Al_Ga–V_Ga in GaN (charge -2, spin 1/2, about C1 symmetry, nucleus: Ga with 4 N at 1.92 to 1.95 Å, 1.93 Å from the atom with the most spin) was studied in PBEsol on HSE06 geometries, where its nuclear quadrupole coupling constant (NQCC) of gallium-69 equals -14.1 MHz and its N↑ − N↓ in the atom's Voronoi cell equals 0.000 electrons.